Calculated properties

- AgC4N3 in Ima2: r2SCAN+D3(BJ) (remark: doubtful: it relaxed to a cell whose proportions differ from the given one's by over 8%) formation energy from the elements 0.44 eV/atom
- Ni6InSn in P-6m2, No. 187: MACE-MPA-0 (machine-learned potential) compression modulus 158 GPa
- NbMoS2Se2 in C2/m, No. 12, 2D sheet, 1 layer thick: r2SCAN+D3(BJ) ⟨dNN⟩ 2.460 Å, vertical distance between the top and bottom atoms 3.417 Å, lattice constant a 3.335 Å, unit-cell edge length b 5.763 Å
- EuCo2Si2 in I4/mmm, No. 139: PBEsol average DOS within approximately ±0.4 eV of the Fermi level 1.597 states/eV per atom, spin polarisation of the electronic states near the Fermi level 65.87 %, Hill-averaged shear modulus GH 89.46 GPa, Young's modulus (Voigt–Reuss–Hill average) 217.7 GPa, C11 240.7 GPa, C12 87.85 GPa